[r2SCAN+rVV10] C₁₄H₉F₅N₂O₂ (P2₁): electron density of states mass = 14 m_e, effective density of conduction states at 300 K = 1.3e+21 per cm³, distance to the next conduction band = 0.00 eV, hole mass = 15 m_e, hole density of states mass = 15 m_e, effective density of valence states at 300 K = 1.4e+21 per cm³
[r2SCAN+U] manganese chromium oxide (Mn₄CrO₈) (C2/m): electron density of states mass = 1.6 m_e, effective density of conduction states at 300 K = 4.9e+19 per cm³, distance to the next conduction band of its spin = 0.60 eV, hole mass = 1.7 m_e, hole density of states mass = 1.8 m_e, effective density of valence states at 300 K = 5.9e+19 per cm³
[DFT-r2SCAN] GdScO3 (Pnma): electron density of states mass = 4.4 m_e, effective density of conduction states at 300 K = 2.4e+20 per cm³, distance to the next conduction band of its spin = 0.08 eV, hole mass = 2.2 m_e, hole density of states mass = 2.9 m_e, effective density of valence states at 300 K = 1.3e+20 per cm³
[r2SCAN+U] NaCr(SO₄)₂ (P3̄): electron density of states mass = 25 m_e, effective density of conduction states at 300 K = 3.1e+21 per cm³, distance to the next conduction band of its spin = 0.00 eV, distance to the conduction bottom of the other spin = 0.76 eV, hole mass = 9.5 m_e, hole density of states mass = 9.5 m_e
[DFT-r2SCAN] Sr₃Al₂(SeO₃)₆ (R3̄c): electron density of states mass = 1.6 m_e, effective density of conduction states at 300 K = 5.2e+19 per cm³, distance to the next conduction band = 0.01 eV, hole mass = 12 m_e, hole density of states mass = 14 m_e, effective density of valence states at 300 K = 1.3e+21 per cm³
[DFT-r2SCAN] calcium zirconium nitride (CaZrN₂) (R3̄m): electron density of states mass = 0.86 m_e, effective density of conduction states at 300 K = 2e+19 per cm³, distance to the next conduction band = 4.22 eV, hole mass = 0.52 m_e, hole density of states mass = 0.89 m_e, effective density of valence states at 300 K = 2.1e+19 per cm³
[DFT-r2SCAN] Pb2UTeO8 (P21/c): electron density of states mass = 46 m_e, effective density of conduction states at 300 K = 7.9e+21 per cm³, distance to the next conduction band = 0.00 eV, hole mass = 1.6 m_e, hole density of states mass = 1.6 m_e, effective density of valence states at 300 K = 4.9e+19 per cm³
[DFT-r2SCAN] Ge₃O₄ (P4₂/mbc): electron density of states mass = 0.38 m_e, effective density of conduction states at 300 K = 5.9e+18 per cm³, distance to the next conduction band = 0.15 eV, hole mass = 2.1 m_e, hole density of states mass = 5.4 m_e, effective density of valence states at 300 K = 3.1e+20 per cm³
[r2SCAN+rVV10] C₁₂H₁₈Br₂ (P2₁/c): electron density of states mass = 3.3 m_e, effective density of conduction states at 300 K = 1.5e+20 per cm³, distance to the next conduction band = 0.00 eV, hole mass = 3.9 m_e, hole density of states mass = 8.0 m_e, effective density of valence states at 300 K = 5.7e+20 per cm³
[DFT-r2SCAN] bismuth copper neptunium oxide (BiCuNpO₆) (P3̄1c): electron density of states mass = 9.0 m_e, effective density of conduction states at 300 K = 6.8e+20 per cm³, distance to the next conduction band of its spin = 0.00 eV, hole mass = 1.4 m_e, hole density of states mass = 2.0 m_e, effective density of valence states at 300 K = 6.9e+19 per cm³
[r2SCAN+U] BaLaNiRuO₆ (I4̄): electron density of states mass = 10 m_e, effective density of conduction states at 300 K = 8e+20 per cm³, distance to the next conduction band of its spin = 0.04 eV, hole mass = 4.0 m_e, hole density of states mass = 5.3 m_e, effective density of valence states at 300 K = 3e+20 per cm³
[r2SCAN+rVV10] RuBr₂Cl₂ (Cmmm): electron density of states mass = 3.5 m_e, effective density of conduction states at 300 K = 1.6e+20 per cm³, distance to the next conduction band of its spin = 0.03 eV, hole mass = 1.7 m_e, hole density of states mass = 4.1 m_e, effective density of valence states at 300 K = 2.1e+20 per cm³
[r2SCAN+U] copper iron fluoride (CuFeF₅) (P1̄): electron density of states mass = 9.0 m_e, effective density of conduction states at 300 K = 6.7e+20 per cm³, distance to the next conduction band of its spin = 0.56 eV, hole mass = 17 m_e, hole density of states mass = 21 m_e, effective density of valence states at 300 K = 2.4e+21 per cm³
[DFT-r2SCAN] copper rhodium fluoride (Cu₃RhF₉) (Cc): electron density of states mass = 18 m_e, effective density of conduction states at 300 K = 1.9e+21 per cm³, distance to the next conduction band of its spin = 0.33 eV, hole density of states mass = 27 m_e, effective density of valence states at 300 K = 3.5e+21 per cm³, distance to the next valence band of its spin = 0.27 eV
[r2SCAN+rVV10] Sr₄SbAsO (I4mm): electron density of states mass = 0.34 m_e, effective density of conduction states at 300 K = 4.9e+18 per cm³, distance to the next conduction band = 0.44 eV, hole mass = 0.51 m_e, hole density of states mass = 1.7 m_e, effective density of valence states at 300 K = 5.6e+19 per cm³
[DFT-r2SCAN] indium tantalum oxide (InTa₃O₉) (P2₁/m): electron density of states mass = 1.1 m_e, effective density of conduction states at 300 K = 2.8e+19 per cm³, distance to the next conduction band = 0.42 eV, hole mass = 2.5 m_e, hole density of states mass = 3.9 m_e, effective density of valence states at 300 K = 1.9e+20 per cm³
[DFT-r2SCAN] K₄Ru(NO₂)₆ (R3̄): electron density of states mass = 14 m_e, effective density of conduction states at 300 K = 1.3e+21 per cm³, distance to the next conduction band = 0.00 eV, hole density of states mass = 31 m_e, effective density of valence states at 300 K = 4.3e+21 per cm³, distance to the next valence band = 0.00 eV
[r2SCAN+U] AgNi₂AsO₆ (R3): electron density of states mass = 18 m_e, effective density of conduction states at 300 K = 1.9e+21 per cm³, distance to the next conduction band of its spin = 0.16 eV, hole mass = 8.6 m_e, hole density of states mass = 15 m_e, effective density of valence states at 300 K = 1.4e+21 per cm³
[r2SCAN+rVV10] Tl2MgCl3F (Immm): electron density of states mass = 1.1 m_e, effective density of conduction states at 300 K = 2.9e+19 per cm³, distance to the next conduction band = 0.75 eV, hole mass = 0.67 m_e, hole density of states mass = 1.7 m_e, effective density of valence states at 300 K = 5.5e+19 per cm³
[r2SCAN+rVV10] sodium uranium sulfide (NaUS₃) (P2₁/m): electron density of states mass = 17 m_e, effective density of conduction states at 300 K = 1.8e+21 per cm³, distance to the next conduction band of its spin = 0.02 eV, hole density of states mass = 28 m_e, effective density of valence states at 300 K = 3.8e+21 per cm³, distance to the next valence band of its spin = 0.04 eV
[r2SCAN+rVV10] GdYBr6 (C2): electron density of states mass = 29 m_e, effective density of conduction states at 300 K = 3.9e+21 per cm³, distance to the next conduction band of its spin = 0.03 eV, distance to the conduction bottom of the other spin = 0.54 eV, hole mass = 1.5 m_e, hole mass within layers = 3.9 m_e
[r2SCAN+U] AlMoO(PO₄)₂ (P4/ncc): electron density of states mass = 10 m_e, effective density of conduction states at 300 K = 8e+20 per cm³, distance to the next conduction band of its spin = 0.00 eV, hole mass = 29 m_e, hole density of states mass = 15 m_e, effective density of valence states at 300 K = 1.4e+21 per cm³
[r2SCAN+rVV10] C₅H₅F₃N₂O₃ (P2₁/c): electron density of states mass = 6.0 m_e, effective density of conduction states at 300 K = 3.7e+20 per cm³, distance to the next conduction band = 0.00 eV, hole mass = 7.2 m_e, hole density of states mass = 6.9 m_e, effective density of valence states at 300 K = 4.5e+20 per cm³
[r2SCAN+rVV10] Sr₃SbP (P2₁/c): electron density of states mass = 0.29 m_e, effective density of conduction states at 300 K = 4e+18 per cm³, distance to the next conduction band = 0.28 eV, hole mass = 1.8 m_e, hole density of states mass = 3.3 m_e, effective density of valence states at 300 K = 1.5e+20 per cm³